Simulation summary

Ca2Pt7HgP3 (I-4m2, tetragonal), (116)-oriented surface | r2SCAN meta-GGA | workfunction 4.45 eV